formula	space group	functional	result
AgAl4Si	R-3m	DFT (r2SCAN)	D$_{calc}$ 3.715 g/cm^3; mean nearest-neighbor separation 2.564 angstrom; unit-cell parameter a 4.350 angstrom; cell parameter along the c axis 19.96 angstrom; average distance from the Ag site to its 8 nearest neighbors 2.606 angstrom
AgAu$_3$Ba$_2$Bi$_4$Ca$_2$	Cm	DFT-PBEsol	D$_{calc}$ 9.225 g/cm^3; mean nearest-neighbor separation 3.003 angstrom; unit-cell parameter a 18.71 angstrom; b 4.809 angstrom; cell parameter along the c axis 8.384 angstrom; β (conventional cell) 115.6 deg